r2SCAN meta-GGA run on orthorhombic Cs(NH3)NH2 (Pnma) finished: mean Bader basin volume (Cs) = 35.7 Å³, mean Bader basin volume (N) = 19.0 Å³, mean Bader basin volume (H) = 4.2 Å³
r²SCAN+rVV10 run on tetragonal RbInIBr (P4/mmm) finished: mean Bader basin volume (Rb) = 28.4 Å³, mean Bader basin volume (In) = 35.5 Å³, mean Bader basin volume (I) = 55.4 Å³, mean Bader basin volume (Br) = 46.6 Å³
r²SCAN+rVV10 run on hexagonal cesium yttrium sulfide (Cs6YS4) (P6_3mc) finished: mean Bader basin volume (Cs) = 43.1 Å³, mean Bader basin volume (Y) = 16.6 Å³, mean Bader basin volume (S) = 41.3 Å³
r²SCAN+rVV10 run on C28H32CdN2O4P2S4 (P-1) finished: mean Bader basin volume (S) = 32.5 Å³
r2SCAN meta-GGA run on rhombohedral titanium platinum nitride (Ti3PtN) (R-3c) finished: mean Bader basin volume (Ti) = 9.6 Å³, mean Bader basin volume (Pt) = 28.3 Å³, mean Bader basin volume (N) = 11.1 Å³
r²SCAN+U run on Sr2NiNbO6 (I4/m) finished: mean Bader basin volume (Sr) = 15.5 Å³, mean Bader basin volume (Ni) = 7.4 Å³, mean Bader basin volume (Nb) = 8.7 Å³, mean Bader basin volume (O) = 12.3 Å³
r2SCAN meta-GGA run on monoclinic intermetallic YRuGa2 (P2_1/m) finished: mean Bader basin volume (Y) = 15.2 Å³, mean Bader basin volume (Ru) = 21.4 Å³, mean Bader basin volume (Ga) = 17.7 Å³
r2SCAN meta-GGA run on monoclinic intermetallic SrMg2Zn2 (C2/m) finished: mean Bader basin volume (Sr) = 22.4 Å³, mean Bader basin volume (Mg) = 16.6 Å³, mean Bader basin volume (Zn) = 34.9 Å³